Task: estimate the DFT-PBEsol result for a neutral I vacancy (V_I) (next to 6 Cs) in cesium manganese iodide (Cs3MnI5) [I4/mcm] (36-atom supercell, elemental reference states).
Answer: energy of formation 2.54 eV